transition-state theory on rev-vdW-DF2//r²SCAN+rVV10 gives the reaction AsH2C(CH3)3(g) → AsHC(CH3)3* + H* (dissociative adsorption) at the two atoms of one dimer (bare Si and bare Si) on (001)-oriented Si with an otherwise Cl-saturated 2×1 surface reconstruction (cell area 2.36 nm²) (remark: r2SCAN+rVV10 missed its lab check on barriers) a log10 k for the surface reaction of the adsorbed reactant (k in s⁻¹, 400 °C) of 8.5, a log10 k for the surface reaction of the adsorbed reactant (k in s⁻¹, 600 °C) of 9.5, a log10 k for the surface reaction of the adsorbed reactant (k in s⁻¹, 800 °C) of 10.2 and a log10 k for the surface reaction of the adsorbed reactant (k in s⁻¹, 1000 °C) of 10.6.

transition-state theory on rev-vdW-DF2//r²SCAN+rVV10 gives the etch step (*O)3SiF + HF(g) + MeOH(g) → (*O)2SiF2 + *OH + CH3OH(g) (HF breaking the Si-O back bond, with MeOH as the proton's relay) on hydroxylated α-cristobalite SiO2(101) (4.9 OH/nm², single silanols) (cell area 1.63 nm²) (remark: r2SCAN+rVV10 missed its lab check on barriers; the products lie above the transition state) a log₁₀ of the surface reaction rate constant k (s⁻¹) from the adsorbed state at 25 °C of -13.2, a log₁₀ of the surface reaction rate constant k (s⁻¹) from the adsorbed state at 250 °C of -2.5 and a log₁₀ of the surface reaction rate constant k (s⁻¹) from the adsorbed state at 600 °C of 3.2.